At the PBEsol level, trigonal Al8 Cu1 Ru1 W2 (P312) shows an electronic DOS in a window of about ±0.4 eV centered on the Fermi energy of 0.611 states/eV per atom, an isotropic shear modulus μ (Hill approximation) of 38.85 GPa, a Young's modulus (Voigt–Reuss–Hill average) of 107.4 GPa, an elastic stiffness coefficient c11 of 177.6 GPa, an elastic stiffness coefficient c12 of 149.0 GPa and an elastic stiffness coefficient c13 of 114.1 GPa.
At the r2SCAN+D3(BJ) level, rhombohedral Al1 Ga1 Mg3 Se6 (R3m) (+3% uniaxial strain along [1-100]) shows an energy relative to the unstrained structure of 3.427 meV per atom and a uniaxial stress (tension positive) of 1.507 GPa.
According to PBEsol, tetragonal Co1 Mn4 Nb6 Pd1 (I4/mmm) has a computed VBM–CBM gap of 0.00 eV.
According to PBEsol, tetragonal Ag2 Al2 La1 (I4/mmm) has an electronic DOS in a window of about ±0.2 eV centered on the Fermi energy of 0.640 states/eV per atom, an isotropic shear modulus μ (Hill approximation) of 30.92 GPa, a Young's modulus (Voigt–Reuss–Hill average) of 82.67 GPa, an elastic stiffness coefficient c11 of 129.6 GPa, an elastic stiffness coefficient c12 of 45.59 GPa and an elastic stiffness coefficient c13 of 74.40 GPa.
At the OFR2 level, tetragonal Al2 As5 Ga1 In2 (I-4m2) shows a hole effective mass (harmonic mean over directions) of 0.138 m_e.
At the MACE-MPA-0 (machine-learned potential) level, trigonal B1 In3 N3 P1 (P3m1) (+1% biaxial strain in the (11-20) plane) shows an energy relative to the unstrained structure of 1.657 meV per atom and a direction-averaged in-plane stress σip (positive for tension) of 1.705 GPa.
According to r2SCAN, orthorhombic Zn1 Zr3 (Pmmn) (on the lattice of MgZr3) has a computed VBM–CBM gap of 0.00 eV.
According to LDA, orthorhombic O3 Sr1 (Aea2) (remark: doubtful: it relaxed to a cell whose proportions differ from the given one's by over 8%) has a ΔHf of -1.75 eV/atom.
According to PET-OMat-S (machine-learned potential), tetragonal Al1 Mn1 Ni1 (P4/nmm) (remark: without LO-TO splitting) has a highest optical phonon frequency at Γ of 351 1/cm.
At the r2SCAN+D3(BJ)-ATM level, wurtzite MgSe (+2% biaxial strain in the (0001) plane) shows a computed VBM–CBM gap of 3.16 eV. Experiment gives unstrained MgSe (zincblende, F-43m) a band gap of 4.0 eV.
At the r2SCAN level, orthorhombic Mo1 Si1 Ti1 (Fmmm) shows a room-temperature resistivity of 50.7 μΩ cm.
According to MACE-MPA-0 (machine-learned potential), orthorhombic N4 Nb1 Ta2 Zr1 (Pmm2) has a V/N of 11.1 Å^3/atom.
According to PBEsol, rhombohedral Al4 Cd1 P4 Te1 (R3m) has a ΔHf of -0.45 eV/atom.
According to HSEsol, cubic Fe1 Ga1 Pb1 (F-43m) (remark: not the ground state) has an electronic DOS in a window of about ±0.2 eV centered on the Fermi energy of 0.509 states/eV per atom, a spin polarization ratio near the Fermi energy of -37.67 % and a maximum spin magnetic moment on a single atom of 2.849 Bohr magnetons.
According to rVV10, rhombohedral N2 O2 Pt1 (R-3m) (at 1 GPa) (remark: doubtful: it relaxed to a cell whose proportions differ from the given one's by over 8%) has a min. optical phonon freq. at Γ (imag. as negative) of 73.75 1/cm.
At the PBEsol level, CdGaAlSSe3 (P1) shows an isotropic shear modulus μ (Hill approximation) of 20.51 GPa, a Young's modulus (Voigt–Reuss–Hill average) of 51.97 GPa, a Poisson's ratio (Hill) of 0.267, a polycrystalline longitudinal elastic wave velocity vl of 3.736 km s⁻¹ and a transverse sound velocity vt of the polycrystalline aggregate of 2.106 km s⁻¹.